Simulation summary

crystal  space group  system  method  remark  result
lead manganese tungsten oxide PbMnWO6  P312, #149  magnetic ordering: 90° spiral  LDA+U  -  total magnetic moment per atom 0.00 Bohr magnetons per atom
TaNbNi intermetallic  Fmmm, #69  -  DFT-r2SCAN  -  calculated band-gap energy 0.00 eV
lanthanum thallium sulfide LaTlS2  R-3m, #166  -  DFT-PBEsol  -  softest optical mode frequency at q = 0 (negative if unstable) 44.58 cm-1
GeSb4S7  P-3m1, #164  biaxial ε∥ = +0.75%, (0001) plane  EV93  doubtful  reciprocal of the direction-averaged inverse hole effective mass 0.551 m_e
MgNi5Sn intermetallic  P4/mmm, #123  -  DFT-HSE06  -  mean density of states in a window of roughly ±0.2 eV centred on EF 0.557 states/eV per atom
Pb3Mg2Se5  R-3m  -  DFT-r2SCAN  -  cell volume per atom 25.8 Å3/atom
strontium niobium fluoride SrNbF6  Fm-3m, #225  -3.6% uniaxial deformation along [110]  MS2  -  mean density of states in a window of roughly ±0.2 eV centred on EF 1.666 states/eV per atom; elastic strain energy 1.649 meV/atom; uniaxial normal stress (compression negative) -0.656 GPa
Co2PtNi9 intermetallic  P4/mmm, #123  -  DFT-PBEsol  -  cell volume per atom 10.8 Å3/atom